First-principles data

Q: What does r2SCAN meta-GGA give for monoclinic W₂₃Rh₄₈Ir in Pm?
A: The net moment is 0.0 μB/atom.

Q: What does r2SCAN meta-GGA give for CsCl-type RuSi in Pm-3m (no spin)?
A: The energy of formation is -0.7 eV/atom.
Experimentally, RuSi (phase not stated) has a formation enthalpy of -84.5 kJ/mol (298 K).

Q: What does r2SCAN meta-GGA give for rhombohedral Ti₃Ir₃Al₂ in R3m?
A: The largest atomic moment is 1.42 μB, the magnetisation is 0.00 T and the lead of parallel spins over the best other order is -8 meV per magnetic atom.

Q: What does HSE06 hybrid DFT give for tetragonal AgCuZnSiTe₄ in I4̄?
A: The computed band gap is 1.0 eV.

Q: What does r2SCAN+rVV10 give for rhombohedral InSbTe₂ in R3m?
A: The density is 6.24 g/cm³, the energy above competing phases is 135 meV/atom, the cohesive energy is 2.77 eV/atom and the states at Fermi level is 0.05 per eV per atom.

Task: estimate the r2SCAN meta-GGA result for hexagonal Ca₅Sb₃ in P6₃/mcm.
Answer: computed band gap 0.0 eV

Q: What does r2SCAN+rVV10 give for triclinic In₂TeS₅ in P1?
A: The hole mass in the lightest direction is 1.73 mₑ, the hole mass in the heaviest direction is 7.01 mₑ, the distance from the holes' edge to the other spin's is 0.00 eV and the holes' distance to the next band at their edge is 0.24 eV.

Task: estimate the r2SCAN meta-GGA result for hexagonal Nb₂CoGa₃ in P6₃/mmc.
Answer: largest atomic moment 1.26 μB, magnetisation 0.00 T, size of the spin polarisation at Fermi level 0.00 % and lead of parallel spins over the best other order -18 meV per magnetic atom

Task: estimate the r2SCAN meta-GGA result for a (111)-oriented orthorhombic Li₂CaAg surface in Pnna.
Answer: work function 2.9 eV

Q: What does r2SCAN meta-GGA give for Gd8Al7SbO24 in P-1?
A: The energy of formation is -3.4 eV/atom.

Q: What does HSE06, as a correction to r2SCAN give for the (010) surface of BiVO4 in Pbcn?
A: The electron affinity by HSE06 is 4.38 eV and the ionisation energy by HSE06 is 8.29 eV.

Task: estimate the r2SCAN meta-GGA result for orthorhombic BiInTe in Pnma.
Answer: holes' distance to the next band at their edge 0.64 eV